First-principles data

formula  space group  case  functional  remark  result
C₁₄H₂₄N₂NiO₁₅P₄  C2/c  under 4 GPa  mBEEF  -  net moment 0.03 μB per atom
CrMn₂I₆  C2/m  -  rev-vdW-DF2  -  volume 32.7 Å³ per atom
Ba₂UMnS₆  Fm3̄m  uniaxial [110] strain of +1.5%  HISS  -  net moment 0.50 μB per atom
MnAgTl2Te4  I-42m  -  LDA  -  net moment 0.48 μB per atom
MgLa₂Cu₃Al₄  P4̄m2  -3.6% (100) biaxial strain  PET-OMat-S (machine-learned potential)  -  energy relative to the unstrained cell 20.67 meV/atom; mean in-plane stress, positive in tension -4.996 GPa
iron antimonate (FeSbO₄)  I4₁md  ferromagnetically ordered  LDA  -  net moment 0.48 μB per atom
Ti₂Co₄CuRh  P4/mmm  under 7.5 GPa  GGA-PBEsol  -  volume 11.3 Å³ per atom
Sc3IrGaAl2SnGe  Ima2  -  PET-OMat-S (machine-learned potential)  -  bulk modulus 92 GPa
NaTlMnH₆  F4̄3m  -  rSCAN  not the ground state  mean electron mass 0.42 electron masses
NiCu  P3m1  under 2 GPa  WC  -  density of states within about 0.2 eV of the Fermi level 1.135 states/eV per atom; mean Fermi velocity 2.525 10⁵ m/s; spin polarisation near the Fermi level -59.79 %; largest spin moment on one atom 0.432 μB
BaNbSb₂  R3̄m  -  r²SCAN  -  volume 30.1 Å³ per atom
BaCu₂Ga₅  Immm  -  GGA-PBEsol  -  density of states within about 0.2 eV of the Fermi level 0.336 states/eV per atom; shear modulus (Hill average) 38.83 GPa; Young's modulus (Hill average) 98.10 GPa; Poisson's ratio (Hill average) 0.263; longitudinal speed of sound in a polycrystal 4.165 km/s; transverse speed of sound in a polycrystal 2.361 km/s
CaP2GeO6  R-3  on the lattice of CaB2GeO6  MN12-SX  doubtful: the cells may be in different spin or electronic states, so their differences needn't come from the stated change  computed band gap 4.31 eV
Cu₂ZrTe₃  P2₁/m  -  LDA  doubtful: it includes the strain energy of another functional's geometry  energy of formation -0.40 eV per atom
In₂ScBN₄  R3m  -  SG4  -  volume 12.8 Å³ per atom
KRhF6  R-3  -  HSE06  -  largest spin moment on one atom 1.356 μB